Simulation summary

| formula | space group | case | functional | remark | vacuum work function [eV] | experimental value |
|---|---|---|---|---|---|---|
| orthorhombic TaNbN2 | Imm2 | (0 1 0) facet, 4.3 Å film | PBE | - | 4.9 | - |
| cubic CoCuAl | F-43m | (1 1 0) facet, 7.7 Å film | optB86b-vdW | - | 4.7 | - |
| Janus PtSSe | P3m1 | sheet, 3 layers | rev-vdW-DF2 | doubtful | 5.8 | - |
| rhombohedral Bi | R-3m | (0001) surface, 7.8 Å film | PBEsol+SOC | - | 3.9 | Bi (R-3m): work function 4.25 eV (photoelectric) |
| cubic NaSi2 | P4132 | (0 0 1) facet, 4.8 Å film | PBE | - | 3.5 | - |
| orthorhombic WIrO4 | Cmmm | (1 0 0) facet, 13.2 Å film | PBE | - | 5.7 | - |
| tetragonal LaNi2Si2 | I4/mmm | (1 0 0) facet, 6.1 Å film | r2SCAN | - | 3.8 | - |
| Nb2SC MAX phase | P63/mmc | (11-20) facet, 8.2 Å film | PBE | - | 4.1 | - |